monoclinic ordered PtSe1.5Te0.5 (Pm) was studied in r²SCAN+D3(BJ), where its lattice constant a equals 8.395 Å, its lattice constant b equals 3.816 Å, its lattice constant c equals 8.429 Å, its density equals 9.540 g/cm³, its mean distance to the nearest neighbour equals 2.544 Å and its β of the conventional cell equals 103.4 °.

tetragonal LaCoPdP2 (lanthanum cobalt palladium phosphide) (P4/nmm) was studied in PET-OMat-S (machine-learned potential), where its lowest optical phonon at the zone centre (negative if imaginary) equals 88.56 cm⁻¹.

A Si_C center in rhombohedral Mo2GaC (molybdenum gallium carbide) (R3m) (1 out of 7) was studied in HSE06, where its density of states within about 0.4 eV of the Fermi level equals 0.386 states/eV per atom.

the (1 0 1) tetragonal Ir-Ga-Al compound Ir3Ga2Al surface (P4/mmm) (8.6-Å-thick slab) was studied in HSE06, where its work function equals 4.08 eV.

hexagonal Pd3Ti3Ge2Si (P-62m) was studied in r2SCAN (remark: doubtful: the average over energy may be far from the value at the Fermi level itself, and can even change the other way), where its density of states within about 0.4 eV of the Fermi level equals 0.589 states/eV per atom.

Within TM, monoclinic YIn5O9 (yttrium indium oxide) (Cm) is found to have a calculated band gap of 1.32 eV.

orthorhombic Rb2Pt3S4 (rubidium platinum sulfide) (Fmmm) was studied in HSE06, where its calculated band gap equals 2.42 eV.

Within HSE06, the (100) surface of Mg5S4Se (I4/mmm) (3.7 Å film) is found to have a calculated band gap of 2.65 eV.

Within HSE06, orthorhombic Y3As2PO12 (C222) is found to have a volume of 21.9 Å³ per atom.

Within r²SCAN+D3(BJ)+SOC, monoclinic Ba-Zn-Ga compound Ba3Zn4Ga2 (C2/m) is found to have a formation energy of -0.29 eV per atom.

Within LDA, cubic CdCsBr3 is found to have an electron effective mass of 0.13 electron masses.

A Sb_Te center (site 4 of 4) in monoclinic Zr3HfSe4Te4 (Cm) (25% Sb-doped) was studied in r²SCAN+D3(BJ), where its density of states within about 0.4 eV of the Fermi level equals 0.287 states/eV per atom.

Within PBEsol, monoclinic Bi3InSe6 (bismuth indium selenide) (P21/m) is found to have a formation energy of -0.32 eV per atom.

Within LDA, the (100) surface of Ag2ZnIn (I4/mmm) (8.3 Å film) is found to have a work function of 4.57 eV.

A Ta_Zr center (14-fold site) in hexagonal Zr-Ga compound Zr5Ga4 (P63/mcm) (1 out of 20) was studied in r²SCAN+SOC, where its substitution energy equals 0.54 eV.

Within GFN1-xTB (tight binding), triclinic Mo4Ti2W2Se15S (P1) is found to have a density of states within about 0.4 eV of the Fermi level of 0.459 states/eV per atom.